compound  space group  case  method  remark  DOS near E_F (about ±0.4 eV) [states/eV per atom]
trigonal S2 Sn1 Te2 Zr1  P3m1  Ga-for-Sn substitution (next to 6 S), substituted fraction x = 1/8  HSE06+D3(BJ)  -  0.195
orthorhombic As1 Ru5 Ta2  Pbam  -  r2SCAN+D3(BJ)-ATM  -  0.439
orthorhombic Ag7 La2 Zn1  Amm2  -  r2SCAN meta-GGA  -  0.599
Zr2IrCo3  R-3m  -  EV93  -  1.218
hexagonal Bi1 Sb1 Sc2  P63/mmc  -  DFT-LDA  doubtful  0.286
Ti2V3Fe  R-3m  W substituting for Ti, 1 in 8  SG4  -  0.837
rhombohedral Ca2 Ir1 Rh3  R-3m  Pt-for-Ir substitution, substituted fraction x = 1/4  HSE06 hybrid DFT  -  0.517
La3Pd2Si2N3  I4/mmm  Al substituting for Si, 1 in 10  r2SCAN meta-GGA  -  0.319
orthorhombic Ag1 Au1 Ba2 Mg4 Si2  Amm2  -  HSEsol  -  0.358
La6Ge2AsTe3  P-1  neutral Te vacancy (site 2 of 2), 36-atom cell  HSE12s  -  0.321
tetragonal Co1 Rh1 Ta1 Zn1  I-4m2  neutral vacancy on the Ta sublattice, supercell of 32 atoms  r2SCAN+rVV10  -  0.493
rhombohedral Ge1 Hf2 Sb1  R3m  Bi-for-Sb substitution, substituted fraction x = 1/13  HSE12  -  0.376
trigonal Al1 Au1 Hf1 Ni1  P-3m1  -  HSE12s  -  0.347
tetragonal Ga3 La1 Mg4  P4/mmm  -  vdW-DF-C09  -  0.349
hexagonal Cu2 Sc3 Zn3  P-62m  Ga-for-Zn substitution, substituted fraction x = 1/9  DFT (PBEsol)  -  0.783
triclinic Al11 Ru1 Y1  P-1  neutral Y antisite on the Al site (next to 10 Al), supercell of 26 atoms  r2SCAN+SOC  -  0.401
triclinic Hf1 N4 Ti5  P-1  O-for-N substitution (next to 1 Hf and 5 Ti), substituted fraction x = 1/12  GAM  -  0.565
cubic Al1 Nb6 W1  Pm-3  neutral vacancy on the W sublattice, supercell of 32 atoms  HSE06 hybrid DFT  -  0.731
tetragonal Ir1 Nb1 Sr1  P4/nmm  Hf-for-Nb substitution, substituted fraction x = 1/8  vdW-DF-cx  -  0.821
Pt2CuAl  P4/mmm  Ta substituting for Al, 1 in 8  r2SCAN meta-GGA  -  0.231
monoclinic As1 S1  C2/m  -  OFR2  -  0.103
orthorhombic Ge1 Si5 W3  Fmm2  -  DFT (PBEsol)  -  0.150
monoclinic Mo8 V3  C2/m  -  SOGGA11  -  0.601
hexagonal Si1 Sn2 Ti3 Zr3  P-62m  Sb-for-Sn substitution, 25% Sb substitution  DFT-LDA  -  0.615